| compound | space group | system | functional | remark | result |
|---|---|---|---|---|---|
| monoclinic GaInO4Zn | P2/m | gallium monovacancy, Ga and Zn ordered in rows, charge 0, spin 1/2, about C1 symmetry, nucleus: In with 6 O at 2.12 to 2.34 Å, 2.34 Å from the atom with the most spin | r2SCAN on HSE06 geometries | the state is in doubt | quadrupole coupling eQVzz/h of ¹¹⁵In 201 MHz; net spin on the atom (in its Voronoi cell) 0.008 electrons |
| bixbyite In2O3 | Ia-3 | S on O's site, charge +3, spin 1/2, about C1 symmetry, nucleus: In with 6 O at 2.11 to 2.22 Å, 4.84 Å from the atom with the most spin | HSE06 | this charge is never the stable one | quadrupole coupling eQVzz/h of ¹¹⁵In -110 MHz; field-gradient asymmetry η 0.44; net spin on the atom (in its Voronoi cell) 0.000 electrons; net s spin on the atom (in its PAW sphere) -0.003 electrons; net d spin on the atom (in its PAW sphere) 0.004 electrons |